{"formula": "Na6SnSb", "sg": "P-6m2", "xc": "r2SCAN", "remark": "the magnetic order is undecided", "absolute DOS spin polarization at E_F [%]": 41}
{"formula": "Sr5Ca4C9S3", "sg": "P21", "xc": "r2SCAN", "ε_∞": 5.59, "frequency of the lowest Γ-point optical mode [1/cm]": 37, "max. Gamma-point phonon frequency (incl. LO/TO splitting) [1/cm]": 1726}
{"formula": "C54 TiSi2", "sg": "Fddd", "xc": "phonons alone in PBEsol, at 300 K", "electron mean free path at 300 K [nm]": 12.5}
{"formula": "LiCo2FeO6", "sg": "P1", "xc": "r2SCAN+U", "magnetic moment [μB per atom]": 0.00}
{"formula": "SnGeF4", "sg": "C2", "xc": "rev-vdW-DF2", "formation enthalpy [eV atom⁻¹]": -2.26}
{"formula": "NiAlSi2", "sg": "P3m1", "xc": "r2SCAN", "range of the plasma energy ħω_p over all directions (highest minus lowest) [eV]": 4.97}
{"formula": "K2ReP2", "sg": "Ibam", "xc": "r2SCAN+rVV10", "V/N [Å^3/atom]": 26.9}
{"formula": "InTiTaO6", "sg": "P21/c", "xc": "r2SCAN, of the electrons alone, at long wavelengths", "refractive index n": 2.242, "birefringence Δn": 0.099}
{"formula": "AcTc2Si2", "sg": "I4/mmm", "xc": "PBEsol", "logarithmic average phonon frequency ω_log [meV]": 14.3, "London penetration depth λ_L in the clean limit [nm]": 66, "clean-limit coherence length [nm]": 94, "superconducting gap variation over the Fermi surface [%]": 74, "λ × mean-squared phonon energy [meV²]": 271}
{"formula": "NiRhBe2", "sg": "Fm-3m", "xc": "PBEsol", "theoretical energy band gap [eV]": 0.00}
{"formula": "La4O4Se3", "sg": "Amm2", "xc": "r2SCAN", "formation enthalpy [eV atom⁻¹]": -3.14}
{"formula": "LuHgSeI", "sg": "Cmcm", "xc": "r2SCAN+D4", "crystallographic density D_x [g cm⁻³]": 6.95, "formation energy with respect to competing phases [meV per atom]": 37}
{"formula": "Na2Sr2O3", "sg": "R-3m", "xc": "r2SCAN+rVV10", "magnetic moment [μB per atom]": 0.00}
{"formula": "La2MgSi2Te2", "sg": "P-3m1", "xc": "PBEsol", "ρ_ph(300 K) along the most conductive axis [μΩ·cm]": 21.60, "ρ_max/ρ_min over crystal directions": 18.11, "phonon-limited electrical resistivity at 77 K from the Ziman formula [μΩ·cm]": 3.75, "phonon-limited TCR at 300 K [% per K]": 0.395, "τ_Drude(300 K) [fs]": 12.9, "plasma frequency (PBEsol) [eV]": 3.47}
{"formula": "CaPt2Be2", "sg": "I4/mmm", "xc": "r2SCAN", "formation enthalpy [eV atom⁻¹]": -0.75}
{"formula": "AgMnBr3", "sg": "R-3", "xc": "r2SCAN+U+rVV10", "largest atomic magnetic moment [Bohr magnetons]": 4.55, "magnetisation μ_0M [T]": 0.00, "lowest energy among non-FM spin configurations, referenced to FM [meV per magnetic atom]": -2.3}
{"formula": "β-Cd3TeO6", "xc": "r2SCAN+rVV10", "conduction-band density of states effective mass [m_e]": 0.24, "minimum directional electron effective mass [m_e]": 0.25, "maximum directional electron effective mass [m_e]": 0.25, "interband spacing to the next-higher band at the electron band edge [eV]": 3.36, "valence-band DOS effective mass [m_e]": 12.85, "effective hole mass m_h* along the direction of smallest mass [m_e]": 3.00}
{"formula": "Li3SnSb3Te7", "sg": "R3", "xc": "r2SCAN", "minimum directional electron effective mass [m_e]": 0.16, "maximum directional electron effective mass [m_e]": 0.29, "conduction-band density of states effective mass [m_e]": 1.90, "interband spacing to the next-higher band at the electron band edge [eV]": 0.26, "smallest splitting between the lowest and next conduction bands near the conduction band minimum [eV]": 0.10, "effective hole mass m_h* along the direction of smallest mass [m_e]": 0.19}
{"formula": "LuZr2N", "sg": "P3m1", "xc": "r2SCAN+rVV10", "crystallographic density D_x [g cm⁻³]": 8.20, "formation energy with respect to competing phases [meV per atom]": 115, "cohesive energy E_c [eV atom⁻¹]": 6.30, "DOS at the Fermi level [per eV per atom]": 0.52}
{"formula": "LaPS", "sg": "Pnma", "xc": "HSE06", "crystallographic density D_x [g cm⁻³]": 4.96}
{"formula": "LiAlSnTe4", "sg": "I-4", "xc": "r2SCAN+rVV10", "magnetic moment [μB per atom]": 0.00}
{"formula": "rhombohedral PbZrO3", "sg": "R3c", "xc": "PBEsol, harmonic", "softest optical mode frequency at q = 0 in GGA-PBEsol (negative if unstable) [1/cm]": 57, "PBEsol maximum zone-center phonon frequency without the nonanalytic term [1/cm]": 771, "lowest phonon frequency at cell-doubling q-points (PBEsol, negative if imaginary) [1/cm]": 41, "most negative phonon frequency (PBEsol, 0 if no imaginary modes) [1/cm]": 0, "maximum lattice vibrational frequency at the PBEsol level [1/cm]": 771, "⟨ω_ph⟩ from PBEsol [1/cm]": 269}
{"formula": "PbB2O2F4", "sg": "P1", "xc": "r2SCAN", "remark": "without LO-TO splitting", "ω_max(Γ) [1/cm]": 1183}
{"formula": "NH4GeH2Cl", "sg": "P-1", "xc": "HSE06", "theoretical energy band gap [eV]": 3.34}
{"formula": "CaBe2(PO4)2", "sg": "P21/c", "xc": "r2SCAN", "crystallographic density D_x [g cm⁻³]": 2.90, "formation energy with respect to competing phases [meV per atom]": -57, "cohesive energy E_c [eV atom⁻¹]": 5.92, "experimental value": "density = 2.899 g/cm³ (hurlbutite, single crystal, from X-ray cell)"}
{"formula": "K2SnI4", "sg": "C2/m", "xc": "r2SCAN+rVV10 with independent particles and HSE06's gap, at long wavelengths", "long-wavelength birefringence in the independent-particle approximation": 0.072, "static refractive index in the independent-particle approximation": 1.99}
{"formula": "ZrBe5", "sg": "P6/mmm", "xc": "r2SCAN+rVV10", "formation enthalpy [eV atom⁻¹]": -0.26}
{"formula": "SrCoSi3", "sg": "I4mm", "case": "compare: mixture", "xc": "LDA against the same mixture", "LDA energy relative to the mixture of competing phases [meV per atom]": 45}
{"formula": "CsNaPtP2", "sg": "Cmcm", "xc": "r2SCAN+rVV10", "formation enthalpy [eV atom⁻¹]": -0.64}
{"formula": "RbNaSe2", "sg": "P63/mmc", "xc": "r2SCAN+rVV10", "theoretical Kane energy E_P of the lowest direct interband transition [eV]": 0.57}
{"formula": "Lu3AlO6", "sg": "R-3", "xc": "r2SCAN", "relative coherence contribution to the lattice thermal conductivity at 300 K (BTE, r2SCAN) [%]": 4, "max-to-min anisotropy ratio of the phonon thermal conductivity at 300 K from r²SCAN BTE calculations": 1.13, "300 K lattice thermal conductivity (LTC) in the lowest-κ direction from r2SCAN Boltzmann transport calculations [W/(m·K)]": 10.60, "average frequency-normalised phonon linewidth at 300 K (Boltzmann transport, r2SCAN) [%]": 1.5, "r2SCAN Boltzmann-transport lattice thermal conductivity κ_l along the best-conducting direction at 300 K [W/(m·K)]": 11.94, "r2SCAN BTE mean free path Λ_50 at 50% thermal conductivity accumulation at 300 K [nm]": 127.4}
{"formula": "δ-Y2S3", "xc": "r2SCAN, averaged at 300 K", "mean hole effective mass m_h* [m_e]": 1.31}